Calculated properties

PBE run on Co2NbRu in Pmm2, #25 finished: density of states within about 0.4 eV of the Fermi energy = 1.053 states/eV per atom
rVV10 run on cubic palladium diselenide finished: density of states within about 0.4 eV of the Fermi energy = 0.580 states/eV per atom, shear modulus (VRH average) = 16.96 GPa, Young's modulus (Voigt–Reuss–Hill average) = 47.62 GPa, C11 = 97.12 GPa, C12 = 75.18 GPa, C44 = 22.72 GPa
PBEsol run on IrNbO8Ru2 in Imm2, #44, at 5 GPa finished: density of states within about 0.4 eV of the Fermi energy = 0.467 states/eV per atom
LDA run on C4Ge3Si5 in Pm, #6, (100)-plane biaxial strain: +1.6% finished: density of states within about 0.4 eV of the Fermi energy = 0.170 states/eV per atom
LDA run on C2NbTa in P4/mmm, #123 finished: density of states within about 0.4 eV of the Fermi energy = 0.335 states/eV per atom
LDA run on Ti4Co3Ni5Sn4 in P-43m, on the lattice of V4Co3Ni5Sn4 (remark: doubtful: the average over energy may be far from the value at the Fermi level itself, and can even change the other way) finished: density of states within about 0.4 eV of the Fermi energy = 0.860 states/eV per atom
SCAN run on GeSi2C2Sn in P3m1, +2.25% biaxial strain in the (0001) plane (remark: doubtful) finished: density of states within about 0.4 eV of the Fermi energy = 0.079 states/eV per atom
r²SCAN run on AlCTaTi in P-3m1, #164, P-3m1 configuration, 17% heteroatomic pairs finished: density of states within about 0.4 eV of the Fermi energy = 0.327 states/eV per atom, ΔE relative to the P-3m1 ordered structure (0% unlike pairs) = -14.20 meV per atom
LDA run on C2SbTa in P3m1, #156 finished: density of states within about 0.4 eV of the Fermi energy = 0.262 states/eV per atom
PBEsol run on Ta5NbN6 in Imm2, +1.6% biaxial strain in the (001) plane finished: density of states within about 0.4 eV of the Fermi energy = 0.129 states/eV per atom
LDA run on Mo2SeTe7Ti2 in P3m1, #156 finished: density of states within about 0.4 eV of the Fermi energy = 0.459 states/eV per atom
PBE run on HfNbO4 in I4_1/a, #88 (remark: doubtful) finished: density of states within about 0.4 eV of the Fermi energy = 0.623 states/eV per atom
PBEsol run on C3SiTaTi7 in Cm, #8, shear strain of +1.5% between the [001] and [010] directions finished: density of states within about 0.4 eV of the Fermi energy = 0.677 states/eV per atom, energy relative to the unstrained structure = 0.121 meV per atom, τ = 0.183 GPa
WC run on B4MoW in P-6m2, #187 finished: density of states within about 0.4 eV of the Fermi energy = 0.274 states/eV per atom
r²SCAN run on α-molybdenum digermanide, +2.4% axial strain in the [100] direction finished: density of states within about 0.4 eV of the Fermi energy = 0.135 states/eV per atom
PBEsol run on CoFe7Ni5Pd in P4mm, #99, (001)-plane biaxial strain: -0.5% finished: density of states within about 0.4 eV of the Fermi energy = 0.918 states/eV per atom, spin polarization ratio near the Fermi energy = -29.35 %, maximum site-projected spin moment = 2.643 Bohr magnetons, energy relative to the unstrained structure = 0.463 meV per atom, direction-averaged in-plane stress σ_ip (positive for tension) = -1.149 GPa